First-principles data

[DFT (r2SCAN)] O at the Σ5 (210)[001] symmetric tilt grain boundary in fcc Ir, one solute atom per 0.83 nm² (remark: this method missed its lab check): segregation energy from a substitutional site in bulk Ir (negative if bound) (most stable site) = -1.36 eV